Task: estimate the MS2 result for monoclinic SiGe (C2/c, #15).
Answer: hole effective mass mh* harmonically averaged over directions 0.192 m0

Q: What does DFT (PBEsol) give for rhombohedral BaPb3S2Se2 (R-3m, #166) (remark: doubtful)?
A: The hole effective mass mh* harmonically averaged over directions is 0.323 m0.

Q: What does r2SCAN+D3(BJ) give for orthorhombic LiSe2O2Cl (Imm2, #44)?
A: The hole effective mass mh* harmonically averaged over directions is 1.119 m0.

Q: What does DFT (PBE) give for orthorhombic CsCuO2 (Cmcm, #63) (+0.75% biaxial strain in the (001) plane) (remark: doubtful)?
A: The hole effective mass mh* harmonically averaged over directions is 3.675 m0.